| compound | symmetry | system | theory | remark | result |
|---|---|---|---|---|---|
| the transition state of the gas-phase protolysis RhCl3 + (CH3)3CNH2 → Rh((CH3)3CNH)Cl2 + HCl | - | triplet path | ωB97X-D3(BJ) | - | d(Rh–Cl) of the breaking bond 2.55 Å; MBO of the breaking Rh–Cl bond 0.45; d(H–N) of the breaking bond 1.79 Å; MBO of the breaking H–N bond 0.08; bond-forming Rh···N distance 1.93 Å; Mayer bond order (MBO) of the Rh–N bond being formed 0.90 |
| HfO2 | Pca2_1 | carbon atom occupying an oxygen lattice site, on the O site with 4 Hf neighbours at a mean 2.18 Å, net spin 0 μB at charge +2 and 1 μB at charge +1, in a metastable form at charge +1 | HISS | it has rearranged away from the named sites | mass-weighted displacement ΔQ between charge states +2 and +1 3.57 amu^½ Å; max. atomic displacement, +2/+1 0.17 Å |